Calculations on Cs2 I3 Rb1 in I4/mmm, no. 139 with GGA-PBEsol yield an effective mass of electrons of 0.34 m_0.
Calculations on O3 Sc1 Y1 in P3m1, no. 156 with r²SCAN yield a computed minimum direct band gap of 4.567 eV.